Simulation summary

Al1 Pb2 Ti5 (I4/mcm)
functional: PET-MAD-S 1.6 (machine-learned potential)
remark: without LO-TO splitting
highest zone-center phonon: 411 cm⁻¹

Ca3 N3 W1 (P6_3/m)
functional: PET-MAD-S 1.6 (machine-learned potential)
remark: without LO-TO splitting
highest zone-center phonon: 739 cm⁻¹

Mo5 W7 (C2/m)
functional: GGA-PBEsol
remark: without LO-TO splitting
highest zone-center phonon: 268 cm⁻¹

H2 Pd1 Rb2 (I4/mmm)
functional: GGA-PBEsol
remark: without LO-TO splitting
highest zone-center phonon: 1688 cm⁻¹

C5 Nb1 Zr5 (C2/m)
functional: GGA-PBEsol
remark: without LO-TO splitting
highest zone-center phonon: 609 cm⁻¹

AgAuS2 (C2/m)
functional: GGA-PBEsol
remark: without LO-TO splitting
highest zone-center phonon: 321 cm⁻¹

Al2 N1 P1 (Pmc2_1)
functional: PET-OMAD-S+D3(BJ) (machine-learned potential)
remark: without LO-TO splitting
highest zone-center phonon: 677 cm⁻¹

ScAuAgGa (F-43m)
functional: GGA-PBEsol
remark: without LO-TO splitting
highest zone-center phonon: 213 cm⁻¹